Computed values

r²SCAN gives tetragonal Ge2NpRu2 [I4/mmm] a density of states N(E) averaged over approximately EF ± 0.2 eV of 0.994 states/eV per atom, a spin polarization near EF of 60.12 % and a largest single-site spin moment (m_max) of 3.763 μ_B.

r²SCAN gives trigonal Au2BiInNi [P3m1] a density of states N(E) averaged over approximately EF ± 0.2 eV of 0.500 states/eV per atom.

GGA-PBEsol gives Cu3AsSe4 [I-42m] (+0.5% biaxial strain in the (110) plane) a density of states N(E) averaged over approximately EF ± 0.2 eV of 0.341 states/eV per atom, an E_strain of 0.203 meV per atom and a half-trace of the in-plane stress tensor (compression negative) of 0.521 GPa.

HSE06 predicts that tetragonal AlMn2Pb [P4/mmm] (with the lattice vectors of Mn2GaAl) has a density of states N(E) averaged over approximately EF ± 0.2 eV of 0.317 states/eV per atom, a spin polarization near EF of -42.62 % and a largest single-site spin moment (m_max) of 3.173 μ_B.

OFR2 predicts that trigonal Al3As2N [P-3m1] has a density of states N(E) averaged over approximately EF ± 0.2 eV of 0.256 states/eV per atom.

r²SCAN gives ZrNi2Cu [I4/mmm] (on the lattice of ZrPd2Cu) a density of states N(E) averaged over approximately EF ± 0.2 eV of 0.459 states/eV per atom, a ⟨vF⟩ of 4.185 10⁵ m/s and a largest single-site spin moment (m_max) of 0.000 μ_B.

GGA-PBEsol predicts that orthorhombic SiTi [Cmmm] (uniaxial strain ε = +1.5% along [001]) has a density of states N(E) averaged over approximately EF ± 0.2 eV of 0.533 states/eV per atom, a ⟨vF⟩ of 4.359 10⁵ m/s, an E_strain of 1.666 meV per atom and a σ_uniaxial (tensile > 0) of 2.636 GPa.

HSE12s gives Nb8Au [I4/mmm] (+2% biaxial strain in the (001) plane, other dimensions held) a density of states N(E) averaged over approximately EF ± 0.2 eV of 0.781 states/eV per atom, an E_strain of 17.75 meV per atom and a half-trace of the in-plane stress tensor (compression negative) of 7.640 GPa.

r2SCAN+rVV10 gives orthorhombic Se4TaW [Cmm2] a density of states N(E) averaged over approximately EF ± 0.2 eV of 0.437 states/eV per atom.

GGA-PBEsol gives tetragonal FeHfMnSn2 [I-4m2] a density of states N(E) averaged over approximately EF ± 0.2 eV of 0.600 states/eV per atom, a spin polarization near EF of 7.30 %, a largest single-site spin moment (m_max) of 2.951 μ_B, an orbital magnetic moment of the most magnetic element of 0.020 μ_B, a C11 of 111.1 GPa and a C12 of 125.8 GPa.

SCAN gives omega-Ti a density of states N(E) averaged over approximately EF ± 0.2 eV of 0.866 states/eV per atom and a ⟨vF⟩ of 2.177 10⁵ m/s.

LAK predicts that tetragonal Al4IrRh3 [P4/mmm] (at 2.5 GPa) has a density of states N(E) averaged over approximately EF ± 0.2 eV of 0.247 states/eV per atom.